DFT results

We ran r2SCAN+rVV10 on rev-vdW-DF2 geometries on an ordered monolayer of the thiol C7H8S (R-SH → RS* + H*, R = benzyl, H* on a surface anion) on adsorbate-free rutile-type TiO2(110) (2.61 molecules per nm², 1 per cell) (remark: not checked against measurements; sensitive to the slab's thickness) and found that its SAM formation energy per molecule vs the unfunctionalized surface and gas-phase precursor (negative if exothermic) is -1.29 eV.